First-principles data

With r2SCAN+rVV10, we obtain for a surface Rh atom (bonded to H and 9 Rh, and to Si of the adsorbate; 0.1 Å above the adsorbate-free surface's top heavy atom; one of 3 alike) beside reacted SiH3Cl (split into ClSi (on Rh) and 3 × H (on Rh)) on bare Rh(111) (coverage 1.01 per nm²) (remark: other products may be lower) a r(Rh-H) of 1.77 Å, a minimum Rh–Rh bond length of 2.67 Å, an upper end of the Rh–Rh bond-length range of 2.76 Å and a rhodium–silicon bond distance to the adsorbate of 2.27 Å.